compound, space group, case, theory, remark, result
TiNbCAl, No. 160, -, DFT (PBEsol), -, DOS within ~0.2 eV of EF 0.299 states/eV per atom; mean magnitude of the group velocity on the Fermi surface 3.273 10⁵ m/s
RbMg₄LaAs₄, No. 10, -, DFT (PBEsol), doubtful, electron effective mass m* 0.40 mₑ
ordered Mg₀.₅Zn₀.₅O, No. 26, -, MACE-MPA-0 (machine-learned potential), -, bulk modulus B 125 GPa
ordered HfGe₀.₅Si₀.₅O₄, No. 82, -, DFT (PBEsol), -, electron effective mass m* 1.11 mₑ
ordered Ge₀.₂Si₀.₈C, No. 119, "ε_[110] = -2.4%, uniaxial", DFT-LDA, -, mean atomic volume 10 Å³/atom
AlGaS₃, No. 155, -, HSE06@PBE, -, computed smallest valence-to-conduction band gap at the same k-point 2.566 eV
MoIrCoNi, Pmmm, -, DFT (PBEsol), without LO-TO splitting, top zone-centre optical mode 241 cm-1
CsVBr₃, No. 194, (10-10) in-plane biaxial strain of +3%, r2SCAN meta-GGA, not the ground state, computed E_gap 1.9 eV